Simulation summary

Compound & Case & Functional & Remark & Result \\
\hline
a-HfO2 (6.7 OH/nm²) & reaction O-H* + HfCl4 → O-HfCl3* + HCl at a full inhibitor layer of pinacolborane (bound by HBpin + H* → BC6H12O2* + H2; 3.3 per nm²), 10 Pa gas pressure, 1.19 nm² cell & transition-state theory on r²SCAN+rVV10 & not checked against measurements; from a constrained structure, not a true saddle; includes a rearrangement of the surface; one patch of a glass that a learned potential made; other bonds change too; the separated products may be too high; the true top may be higher; with estimated vibrations & log10 of the net rate per site in s⁻¹, ignoring competing reactions (150 °C) -17.5; log10 of the net rate per site in s⁻¹, ignoring competing reactions (250 °C) -14.4; log10 of the net rate per site in s⁻¹, ignoring competing reactions (350 °C) -12.3 \\
clean ruthenium (0001) surface & reaction Hf(NMe2)4 → C8H23HfN4* + H* (by C-H scission; Hf(NMe2)4 = tetrakis(dimethylamido)hafnium) at a full inhibitor layer of octylphosphonic acid (bound by OctPO3H2 → PC8H18O3* + ½ H2; 5.7 per nm²), 10 Pa gas pressure, 1.57 nm² cell & transition-state theory on optB88-vdW//r²SCAN+rVV10 & not checked against measurements; a structure isn't fully relaxed; a surface atom is drawn up, over an unknown barrier; from a constrained structure, not a true saddle; with estimated vibrations & log10 of the rate constant of the reaction from the adsorbed state in s⁻¹ (250 °C) -82.0 \\
amorphous SiO2 with 4.1 OH per nm² & reaction O-[C10H23Si]* + Ru(EtCp)2 → O-Ru(EtCp)* + [C10H23Si]EtCp (Ru(EtCp)2 = bis(ethylcyclopentadienyl)ruthenium) at a full inhibitor layer of (dimethylamino)dimethyl(octyl)silane (bound by SiMe2(nOct)(NMe2) + H* → SiC10H23* + C2H7N; 2.8 per nm²), less one molecule per cell,, 1.45 nm² cell & ωB97M-V//r²SCAN+rVV10 & not checked against measurements; from a constrained structure, not a true saddle; one patch of a glass that a learned potential made; the reference layer relaxed to a lower form; the slab has a lower form & transition-state energy (relative to the separated reactants) 4.66 eV; activation barrier (from the adsorbed state) 5.64 eV \\
clean tungsten (110) surface & reaction Hf(NMe2)4 → C8H23HfN4* + H* (by C-H scission; Hf(NMe2)4 = tetrakis(dimethylamido)hafnium) at a full inhibitor layer of (3-aminopropyl)triethoxysilane (bound by APTES → SiC7H18NO2* + C2H5O*; 1.3 per nm²), less one molecule per cell,, 1.48 nm² supercell & optB88-vdW//r²SCAN+rVV10 & not checked against measurements & reaction energy (from the separated reactants to the adsorbed products) -2.64 eV \\
clean copper (111) surface & reaction Ru(tmm)(CO)3 → Ru(CO)3* + tmm* (Ru(tmm)(CO)3 = tricarbonyl(trimethylenemethane)ruthenium) at a full inhibitor layer of 1,2,4-triazole (bound by triazole → C2H2N3* + ½ H2; 5.4 per nm²), 10 Pa gas pressure, 1.48 nm² cell & transition-state theory on r²SCAN+rVV10 & not checked against measurements; a lower path may exist; from a constrained structure, not a true saddle; the inhibitors move aside, over an unknown barrier; with estimated vibrations & log10 of the prefactor of the reaction from the adsorbed state in s⁻¹ (250 °C) 13.3; log10 of the rate constant of the reaction from the adsorbed state in s⁻¹ (250 °C) -8.6 \\
clean molybdenum (110) surface & (cyclopentadienyl)indium adsorbed on a full inhibitor layer of butanethiol (bound by BuSH → C4H9S* + ½ H2; 5.9 per nm²), 1.54 nm² supercell & r²SCAN+rVV10 & not checked against measurements & molecular adsorption energy (negative if bound) -0.28 eV \\
clean (100) surface of TiN & reaction NiCp2 → Ni(C5H5)* + C5H5* (NiCp2 = bis(cyclopentadienyl)nickel) at a full inhibitor layer of aniline (bound by aniline → C6H6N* + ½ H2; 4.5 per nm²), 10 Pa gas pressure, 1.78 nm² cell & transition-state theory on r²SCAN+rVV10 & not checked against measurements; from a constrained structure, not a true saddle; its electronic state is in doubt; the final products' energy is unknown; with estimated vibrations & log10 of the net rate per site in s⁻¹, ignoring competing reactions (150 °C) -89.1; log10 of the net rate per site in s⁻¹, ignoring competing reactions (250 °C) -72.0; log10 of the net rate per site in s⁻¹, ignoring competing reactions (350 °C) -60.4 \\